Compound; Space group; Case; Method; Remark; Result
monoclinic Cu2Mn2TeO6; C2/m; -; PBEsol; not the ground state; "electronic density of states near the Fermi level (within about 0.4 eV) 0.162 states/eV per atom; degree of spin polarisation around EF 96.24 %; highest spin magnetic moment among all atomic sites 3.298 μB"
Au3Ni4; C2/m; spins alternating (010) planes; TM; -; magnetic moment 0.00 μB/atom
trigonal Ba3SrPb2O6; P-3m1; -; SevenNet-0 (machine-learned potential); without LO-TO splitting; highest optical phonon frequency at Γ 587 cm⁻¹
cubic TaNi7; Fm-3m; under uniaxial strain of -3% in the [110] direction; PBEsol; -; theoretical energy gap 0.00 eV